{"formula": "Bi6 In1 Mg8", "sg": "R-3, No. 148", "xc": "r²SCAN+rVV10", "mean Bader charge (Mg) [e]": 1.51, "mean Bader charge (In) [e]": 0.42, "mean Bader charge (Bi) [e]": -2.09}
{"formula": "Cr2 Ni1 O8 Sr1", "sg": "R-3, No. 148", "xc": "r²SCAN+U", "bulk modulus [GPa]": 62}